Computed values

formula	symmetry	functional	remark	magnetic moment [Bohr magnetons per atom]
triclinic LaGeP2	P1, No. 1	r²SCAN+rVV10	-	0.0
orthorhombic Sc2SbS5	Imm2, No. 44	r²SCAN+rVV10	-	0.0
orthorhombic cobalt palladium zirconium oxide (CoPd2ZrO6)	Cmmm, No. 65	r²SCAN+U	-	0.0
orthorhombic sodium nickel aluminum oxide (NaNi3Al4O12)	Amm2, No. 38	r²SCAN	the magnetic order is undecided	0.1
triclinic IrAsS3	P1, No. 1	r²SCAN+rVV10	-	0.0
monoclinic cerium iron aluminum silicide (CeFeAl3Si)	P2_1/m, No. 11	r²SCAN	-	0.0
In2Ti2O7	C2/m	r²SCAN	-	0.0
hexagonal nickel aluminum tantalum oxide (NiAlTaO6)	P6_322, No. 182	r²SCAN+U	-	0.0
Fe5OsAl2	P-4m2	r²SCAN	-	1.6
hexagonal lithium copper sulfide (LiCuS)	P6_3/mmc, No. 194	r²SCAN	-	0.0
tetragonal nickel chromium oxide (Ni2CrO5)	I4_1/amd, No. 141	HSE	-	0.0
BiNi2TiO6	C2	r²SCAN+U+rVV10	-	0.0
tetragonal intermetallic CoGa5	I4/mcm, No. 140	r²SCAN	-	0.0
orthorhombic gallium phosphide (Ga3P4)	Pmn2_1, No. 31	r²SCAN+rVV10	-	0.0
triclinic Cs4NaPbNS3	P1, No. 1	r²SCAN	-	0.0
orthorhombic yttrium technetium oxide (Y3TcO7)	C222_1, No. 20	r²SCAN	-	0.0